DFT results

Mg₆Ag₅ in No. 71 by r²SCAN → hyperbolic window width 0.00 eV, average interband ε₂ between 800 and 2500 nm 35
RbCu₂MoBr₈ in No. 2 by r2SCAN+U+rVV10 → number of electrons in occupied 4p states per Rb atom 6.0, occupied Rb 4p band centre relative to the VBM -9.85 eV, number of electrons in occupied 3d states per Cu atom 9.5, occupied Cu 3d band centre relative to the VBM -2.21 eV, number of electrons in occupied 4d states per Mo atom 4.6, occupied Mo 4d band centre relative to the VBM -2.59 eV